Simulation summary

With DFT-r2SCAN, we obtain for Ca6AlSbO2 (#225) a calculated band gap E_g of 0.0 eV.

With DFT-HSE06, we obtain for Ca3Be2F10 (#2) a calculated minimum direct energy gap of 9.43 eV.

With DFT-r2SCAN, we obtain for ScReB4 (#65) a magnetic moment of 0.0 μ_B/atom.

With a fit to the RPA's screening (on r2SCAN's bands), we obtain for tetragonal CsPb2Cl5 a screening parameter μ of 1.22 Å⁻¹.

Calculations on TcAuAl2 (#123) with DFT-r2SCAN yield a V/N of 15 Å^3/atom.

Calculations on the (001) facet of LaRhSi (#129) with DFT-PBE yield a surface energy of 0.4 J m⁻².

With r2SCAN+rVV10, we obtain for the (101) facet of CsLaBe4N4 (#124) a surface energy of 0.8 J m⁻².

Calculations on ordered K0.5Na0.5N3 (#12) with PBEsol, harmonic yield a lowest zone-centre optic phonon wavenumber calculated with PBEsol (negative when imaginary) of 24 cm^-1, a PBEsol wavenumber of the highest mode at q = 0 with no LO-TO correction of 2229 cm^-1, a lowest phonon frequency at cell-doubling q-points (PBEsol, negative if imaginary) of 17 cm^-1, a PBEsol frequency of the most unstable phonon mode (negative, or 0 if no mode is unstable) of 0 cm^-1, a PBEsol highest phonon frequency ω_max of 2230 cm^-1 and a PBEsol mean phonon frequency ⟨ω⟩ of 486 cm^-1.